First-principles data

| compound | symmetry | method | result |
|---|---|---|---|
| Ni₁₅VSb₄ | #123 | DFT (r2SCAN) | average volume of vanadium atoms by Bader partitioning 9.2 Å^3; average volume of nickel atoms by Bader partitioning 11.4 Å^3; average volume of antimony atoms by Bader partitioning 16.3 Å^3 |
| MnAg₂CaBr₆ | #148 | r2SCAN+U+rVV10 | hull distance 33 meV per atom; ρ 4.77 g/cc |
| iron mercury thiocyanate | #82 | DFT (r2SCAN) | magnitude of e²qQ/h at the N site 1.58 MHz; highest zero-field quadrupole resonance frequency of the N nuclei 1.43 MHz; electric field gradient (EFG) Vzz at sulfur nuclei 19.2 ×10²¹ V/m²; electric field gradient asymmetry η at the sulfur nucleus 0.73; magnitude of e²qQ/h at the S site 32.3 MHz; highest zero-field quadrupole resonance frequency of the S nuclei 17.5 MHz |
| AuTh₃C | #63 | DFT (r2SCAN) | reflectance (λ = 450 nm) 56 %; reflectance (λ = 550 nm) 59 %; reflectance (λ = 633 nm) 65 %; reflectance (λ = 650 nm) 66 % |